Computed values

crystal; space group; method; result
orthorhombic Y3RhN; Cmcm; DFT (r2SCAN); "EFG tensor eigenvalue Vzz for Rh -1.77 ×10²¹ V/m²; (Vxx − Vyy)/Vzz at the Rh site 0.24; EFG tensor eigenvalue Vzz for N 0.73 ×10²¹ V/m²; (Vxx − Vyy)/Vzz at the N site 0.23; unsigned quadrupole coupling constant (QCC) of N 0.360 MHz; highest N NQR frequency 0.290 MHz"
Hf2Ir5Pt; Pbam; DFT (r2SCAN); "EFG tensor eigenvalue Vzz for Pt -2.86 ×10²¹ V/m²; (Vxx − Vyy)/Vzz at the Pt site 0.31"
Eu6OsO12; R-3; DFT (r2SCAN); "EFG tensor eigenvalue Vzz for Os -4.34 ×10²¹ V/m²; (Vxx − Vyy)/Vzz at the Os site 0.00; unsigned quadrupole coupling constant (QCC) of Os 90.2 MHz; highest Os NQR frequency 45.1 MHz"
monoclinic Na2YOsO6; P21/c; DFT (r2SCAN); "EFG tensor eigenvalue Vzz for Os -4.03 ×10²¹ V/m²; (Vxx − Vyy)/Vzz at the Os site 0.49; unsigned quadrupole coupling constant (QCC) of Os 83.9 MHz; highest Os NQR frequency 43.6 MHz"
Mg3RhPt2In3; P-62m; DFT (r2SCAN); "EFG tensor eigenvalue Vzz for Pt 7.29 ×10²¹ V/m²; (Vxx − Vyy)/Vzz at the Pt site 0.00"
tetragonal LuNiOsSi2; I-4m2; DFT (r2SCAN); "EFG tensor eigenvalue Vzz for Os -7.09 ×10²¹ V/m²; (Vxx − Vyy)/Vzz at the Os site 0.00; unsigned quadrupole coupling constant (QCC) of Os 147 MHz; highest Os NQR frequency 73.7 MHz"
cubic Sr2Ca6RhAg; Fm-3m; DFT (r2SCAN); "EFG tensor eigenvalue Vzz for Sr 0.00 ×10²¹ V/m²; EFG tensor eigenvalue Vzz for Ca -3.50 ×10²¹ V/m²; (Vxx − Vyy)/Vzz at the Ca site 0.00; unsigned quadrupole coupling constant (QCC) of Ca 3.45 MHz; highest Ca NQR frequency 0.739 MHz; EFG tensor eigenvalue Vzz for Rh 0.00 ×10²¹ V/m²"
monoclinic Y2IrCu2; C2/m; DFT (r2SCAN); "EFG tensor eigenvalue Vzz for Ir -18.9 ×10²¹ V/m²; (Vxx − Vyy)/Vzz at the Ir site 0.63; unsigned quadrupole coupling constant (QCC) of Ir 374 MHz; highest Ir NQR frequency 199 MHz"
Sr3Ca2Au; Immm; DFT (r2SCAN); "EFG tensor eigenvalue Vzz for Au 5.16 ×10²¹ V/m²; (Vxx − Vyy)/Vzz at the Au site 0.45"
tetragonal BaAu2In2; I4/mmm; DFT (r2SCAN); "EFG tensor eigenvalue Vzz for Au -8.89 ×10²¹ V/m²; (Vxx − Vyy)/Vzz at the Au site 0.00"
tetragonal SrAu2Br8; I422; r2SCAN+rVV10; "EFG tensor eigenvalue Vzz for Au -0.95 ×10²¹ V/m²; (Vxx − Vyy)/Vzz at the Au site 0.07"
orthorhombic Sr2AgAu; Amm2; DFT (r2SCAN); "EFG tensor eigenvalue Vzz for Au 12.6 ×10²¹ V/m²; (Vxx − Vyy)/Vzz at the Au site 0.56; unsigned quadrupole coupling constant (QCC) of Au 166 MHz; highest Au NQR frequency 87.4 MHz"
monoclinic HgIrBr6; C2/m; r2SCAN+rVV10; "EFG tensor eigenvalue Vzz for Hg 36.3 ×10²¹ V/m²; (Vxx − Vyy)/Vzz at the Hg site 0.35; unsigned quadrupole coupling constant (QCC) of Hg 340 MHz; highest Hg NQR frequency 173 MHz; EFG tensor eigenvalue Vzz for Ir -11.8 ×10²¹ V/m²; (Vxx − Vyy)/Vzz at the Ir site 0.65"
monoclinic C2H12Br4HgN2O; P21/m; r2SCAN+rVV10; "EFG tensor eigenvalue Vzz for Hg -14.2 ×10²¹ V/m²; (Vxx − Vyy)/Vzz at the Hg site 0.77"
tetragonal ZrIrPtZn; I-4m2; DFT (r2SCAN); "EFG tensor eigenvalue Vzz for Ir 7.49 ×10²¹ V/m²; (Vxx − Vyy)/Vzz at the Ir site 0.00"
tetragonal Au4SiP8; I41/a; DFT (r2SCAN); "EFG tensor eigenvalue Vzz for Au 40.6 ×10²¹ V/m²; (Vxx − Vyy)/Vzz at the Au site 0.07; unsigned quadrupole coupling constant (QCC) of Au 538 MHz; highest Au NQR frequency 269 MHz; EFG tensor eigenvalue Vzz for Si -0.072 ×10²¹ V/m²"
tetragonal TiTaPt6; P4/mmm; DFT (r2SCAN); EFG tensor eigenvalue Vzz for Ta -0.59 ×10²¹ V/m²
Ra3HgGe2O8; P-3m1; DFT (r2SCAN); "EFG tensor eigenvalue Vzz for Hg -7.83 ×10²¹ V/m²; (Vxx − Vyy)/Vzz at the Hg site 0.00; unsigned quadrupole coupling constant (QCC) of Hg 73.2 MHz; highest Hg NQR frequency 36.6 MHz"
rhombohedral Sr2CoIr; R3m; r2SCAN+rVV10; "EFG tensor eigenvalue Vzz for Ir 2.69 ×10²¹ V/m²; (Vxx − Vyy)/Vzz at the Ir site 0.00"
monoclinic Sr2AuZn2; C2/m; DFT (r2SCAN); "EFG tensor eigenvalue Vzz for Au 23.7 ×10²¹ V/m²; (Vxx − Vyy)/Vzz at the Au site 0.16; unsigned quadrupole coupling constant (QCC) of Au 314 MHz; highest Au NQR frequency 158 MHz"
tetragonal VFeAu; I4mm; DFT (r2SCAN); "EFG tensor eigenvalue Vzz for Au -17.8 ×10²¹ V/m²; (Vxx − Vyy)/Vzz at the Au site 0.00; unsigned quadrupole coupling constant (QCC) of Au 235 MHz; highest Au NQR frequency 118 MHz"
orthorhombic C8H8HgN4S2; Fdd2; r2SCAN+rVV10; "EFG tensor eigenvalue Vzz for Hg -44.5 ×10²¹ V/m²; (Vxx − Vyy)/Vzz at the Hg site 0.51; unsigned quadrupole coupling constant (QCC) of Hg 416 MHz; highest Hg NQR frequency 217 MHz"
KAuO2; Cmcm; DFT (r2SCAN); "EFG tensor eigenvalue Vzz for Au -12.1 ×10²¹ V/m²; (Vxx − Vyy)/Vzz at the Au site 0.54"
tetragonal PdPt4Ag4; I4/mmm; DFT (r2SCAN); "EFG tensor eigenvalue Vzz for Pt 0.63 ×10²¹ V/m²; (Vxx − Vyy)/Vzz at the Pt site 0.74"